DFT results

Compound & Method & Remark & Result \\
\hline
film of Ni(111) on cubic ZrO2(111) & r2SCAN+rVV10 & this method failed a lab check: work of separation & work of separation 1.28 J/m² \\
film of Ba2ZrS4(001) on ThSiO4(110) & r2SCAN+rVV10 & - & work of separation 0.602 J/m²; shortest distance across 2.58 Å; interface dipole -0.903 eV \\
Im-3m Nb(110) on R-3m KLaO2(10-14), fit 3 & r2SCAN+rVV10 & - & shortest distance across 2.05 Å; interface dipole 4.30 eV \\
Ru(0001) on LaAlO3(11−20) (rhombohedral perovskite structure) & r2SCAN+rVV10 & - & spacing 1.89 Å \\